Simulation summary

When the point defect $\mathrm{Bi_{As}}$ (q = 0) in HgBiAs [P3m1] (27-atom cell) is calculated with MVS, the electronic DOS in a window of about ±0.4 eV centered on the Fermi energy is 0.237 states/eV per atom.